First-principles data

Q: What does r²SCAN give for the (102) surface of Rh3ZnGa2 in P4/mmm?
A: The work function is 4.54 eV.

Q: What does G0W0 from HSE06 with spin-orbit coupling give for tetragonal MgPb₃S₂Se₂ in No. 139?
A: The inversion energy by G0W0 (negative if inverted) is 0.52 eV and the margin of the class by G0W0 is 0.52 eV.